DFT results

| Compound | Space group | System | Functional | Electron affinity [eV] | measured |
|---|---|---|---|---|---|
| In3PAsSb | Imm2 | (010) surface, 6.5 Å film | DFT-r2SCAN | 4.52 | - |
| chalcopyrite ZnGeP2(110) surface | - | 3.9-Å-thick slab | DFT-PBE | 4.38 | ZnGeP2 (I-42d): electron affinity = 3.5 eV |
| InNbP2Br2 | Pm | nanosheet, 1-layer | HSE06@PBE | 5.15 | - |
| BiSb3Se6 | - | nanosheet | DFT-PBE | 4.87 | - |
| 2H-CdI2 | P-3m1 | nanosheet, 1-layer | PBEsol+D3(BJ) | 3.67 | - |
| BN | P-6m2 | sheet, 3 layers | DFT-PBE | 1.36 | BN (cubic, F-43m): electron affinity = -0.3 eV |
| Mg2ZnO3(001) surface | Immm | 13.6-Å-thick slab | DFT-PBEsol | 3.04 | - |
| Li4Cl3Br | R-3m | (11-20) surface, 5.6 Å film | DFT-PBEsol | 1.45 | - |
| SnGeSi4 | Imm2 | (010) surface, 6.1 Å film, hydrogen-capped | PW91 | 3.52 | - |
| ordered In0.6Ga0.4P0.6As0.4(11-20) surface | R3m | 8.2-Å-thick slab | PBE+D3(BJ) | 3.90 | - |
| Sc2AlN3(10-10) surface | P-3m1 | 5.4-Å-thick slab | DFT-PBE | 3.09 | - |
| MgO | - | (001) film, about 8 Å thick | DFT-PBE | 1.48 | - |